Computed values

## hexagonal Fe4GaAlN2 (P-6m2)
DFT-PBEsol results
ΔHf: -0.2 eV per atom

## monoclinic BiInSb2Te6 (C2), C2 chemical order, 58% hetero-pairs
TM results
remark: doubtful: it includes the strain energy of another functional's geometry
ΔHf: -0.1 eV per atom

## monoclinic HfTiTe4 (C2/m)
PET-OMat-S (machine-learned potential) results
remark: doubtful: it includes the strain energy of another functional's geometry
ΔHf: -0.8 eV per atom

## orthorhombic NiAuSn8 (C222)
LAK results
remark: doubtful: it includes the strain energy of another functional's geometry
ΔHf: 0.2 eV per atom